First-principles data

Pt5Ni3Si8 (space group #6), Ru_{Ni} (site 1 of 3), 1/6 substitution
functional: OFR2
remark: doubtful: it includes the strain energy of another functional's geometry
substitution energy: -0.47 eV

MgSn4Te5 (11-20) surface (space group #166), 8.8 Å thin film
functional: HSE03
ionization potential: 5.01 eV